| Formula | Symmetry | Functional | Absorption of a small sphere in water (400 to 700 nm) [μm²/μm³] | Absorption of a small sphere in water (700 to 1350 nm) [μm²/μm³] |
|---|---|---|---|---|
| NdPtSn | P-62m | DFT (r2SCAN) | 11 | 3.2 |
| intermetallic La2RhIn8 | P4/mmm, tetragonal | DFT (r2SCAN) | 17 | 4.1 |
| L12 TaIr3 | Pm-3m, cubic | DFT (r2SCAN) | 5.4 | 3.7 |
| Mn3Fe | P4/mmm | DFT (r2SCAN) | 12 | 2.7 |
| Ca2MgSi2 | P4/mbm | DFT (r2SCAN) | 13 | 8.7 |
| LaY2Ga6 | P6/mmm | DFT (r2SCAN) | 14 | 5.3 |
| intermetallic La8InGa2 | Immm, orthorhombic | DFT (r2SCAN) | 15 | 3.8 |
| Lu2CH2 | P-3m1 | DFT (r2SCAN) | 16 | 3.8 |
| Ba2Pt6CuSi (barium platinum copper silicide) | R-3m, rhombohedral | DFT (r2SCAN) | 15 | 4.2 |
| intermetallic BaGaSn | P-6m2, hexagonal | DFT (r2SCAN) | 14 | 8.5 |
| Y3AgGa2 | P4/mmm | DFT (r2SCAN) | 15 | 4.0 |
| Sc4InSnC2 (scandium indium tin carbide) | P-6m2, hexagonal | DFT (r2SCAN) | 20 | 5.4 |
| intermetallic Pd6AgZn2 | Fmmm, orthorhombic | DFT (r2SCAN) | 21 | 5.4 |
| Mg4PdCu | I422 | DFT (r2SCAN) | 18 | 2.9 |
| intermetallic Sc3Ni2Ag3 | P-62m, hexagonal | DFT (r2SCAN) | 20 | 5.9 |
| Ti2MoMn | P4/mmm | DFT (r2SCAN) | 13 | 4.2 |
| intermetallic Sc4Pd2Cu3 | C2/m, monoclinic | DFT (r2SCAN) | 22 | 7.2 |
| intermetallic Mg3Au5 | P4/mmm, tetragonal | DFT (r2SCAN) | 22 | 2.2 |
| Ta2Si | I4/mcm | DFT (r2SCAN) | 11 | 5.3 |
| Ir3PtCu2B3 (iridium platinum copper boride) | Amm2, orthorhombic | DFT (r2SCAN) | 14 | 5.2 |
| CuAl | Cm | DFT (r2SCAN) | 8.0 | 2.7 |
| ZrRhZn2 | Pmmn | DFT (r2SCAN) | 14 | 3.9 |
| AuPbSb | P63mc | r2SCAN+rVV10 | 11 | 2.3 |
| Ca2MgAuN | P4/mmm | DFT (r2SCAN) | 22 | 21 |
| MoNi9In2 | P4/mmm | DFT (r2SCAN) | 13 | 2.8 |
| SrRhAs2 (strontium rhodium arsenide) | Imm2, orthorhombic | DFT (r2SCAN) | 13 | 6.4 |
| KCePdSe3 (potassium cerium palladium selenide) | P21/m, monoclinic | r2SCAN+rVV10 | 13 | 5.7 |
| intermetallic Mg4Pt2Cu | R-3m, rhombohedral | DFT (r2SCAN) | 22 | 3.2 |
| Y3Sc2Rh3 | Cmcm | DFT (r2SCAN) | 15 | 5.1 |
| intermetallic Mg6In5Al | Immm, orthorhombic | DFT (r2SCAN) | 5.3 | 3.0 |
| CaPd4Ag | F-43m | DFT (r2SCAN) | 24 | 5.0 |
| intermetallic Y3Al | P63/mmc, hexagonal | DFT (r2SCAN) | 19 | 5.6 |